First-principles data

the surface reaction (CH₃)₂NNH₂(ad) → CH₃N(CH₂)NH₂(ad) + H(ad) on ethylbenzene-modified Mo(110) (1.7 molecules nm⁻²) (1.75 nm² cell, PhEt: ethylbenzene) was studied in harmonic transition-state theory on optB88-vdW//rev-vdW-DF2 (remark: the same calculation in rev-vdW-DF2 missed its lab check on clean surfaces' barriers; the search may have missed a lower arrangement of the layer; any barrier to entering the layer is left out; may be too fast, as any rise to the separated fragments isn't counted), where its log10 of the unblocked reaction probability per gas-surface encounter at 300 °C (no blocking by the layer) equals 0.0.
Within harmonic transition-state theory on optB88-vdW//rev-vdW-DF2, the reaction Ru(dmbd)(CO)3* → Ru(CO)3* + dmbd* on Ru(10-15) precovered with 11.8 H per nm² (1.69 nm² cell, dmbd: 2,3-dimethylbutadiene) (remark: the same calculation in rev-vdW-DF2 missed its lab check on clean surfaces' barriers; DFT didn't follow the whole path; may be too fast, as any rise to the separated fragments isn't counted) is found to have a log10 of the unblocked reaction probability per gas-surface encounter at 300 °C (no blocking by the layer) of 0.0.